Calculations on the manganese-sulfur pair (Mn<sub>Ga</sub>–S<sub>N</sub>) in gallium nitride (GaN) (charge +1, spin 2, about Cs symmetry, nucleus: N with 4 Ga at 1.96 to 1.98 Å, 2.75 Å from the atom with the most spin) with DD-PBE0 on HSE06 geometries yield an isotropic hyperfine parameter A<sub>iso</sub> of ¹⁴N of 3.36 MHz, a ¹⁴N anisotropic hyperfine constant b (A∥ = a + 2b) of 0.51 MHz, a ¹⁴N NQCC of 0.22 MHz and a spin density integrated over the atom's Voronoi cell of 0.025 electrons.
Calculations on antisite nitrogen on the boron sublattice (N<sub>B</sub>) in h-boron nitride (at the measured lattice, charge -1, spin 1/2, about Cs symmetry, nucleus: N with 2 B at 1.38 Å, 2.19 Å from the atom with the most spin) with DD-PBE0 on HSE06 geometries (remark: a lower, rearranged state exists) yield an isotropic hyperfine parameter A<sub>iso</sub> of ¹⁴N of 50.0 MHz, a ¹⁴N anisotropic hyperfine constant b (A∥ = a + 2b) of 9.04 MHz and a spin density integrated over the atom's Voronoi cell of 0.171 electrons.
With PBEsol on HSE06 geometries, we obtain for the carbon-hafnium pair (C<sub>N</sub>–Hf<sub>Al</sub>) in aluminum nitride (AlN) (charge +1, spin 1/2, about C3v symmetry, nucleus: N with 4 Al at 1.90 to 1.95 Å, 5.09 Å from the atom with the most spin) an isotropic hyperfine parameter A<sub>iso</sub> of ¹⁴N of 0.26 MHz, a ¹⁴N anisotropic hyperfine constant b (A∥ = a + 2b) of 0.53 MHz, a ¹⁴N NQCC of 0.48 MHz and a spin density integrated over the atom's Voronoi cell of 0.010 electrons.